Task: estimate the RPA, on RPBE's structures result for a (112̄0) slab of hexagonal AlPtMn [P6₃/mmc, no. 194].
Answer: adsorption energy of H in the RPA -0.37 eV